Computed values

hexagonal Cu₆GaSi (P6̄m2, hexagonal) by r²SCAN => ρλ figure of merit along the worst transport axis 9.39 ×10⁻¹⁶ Ω m²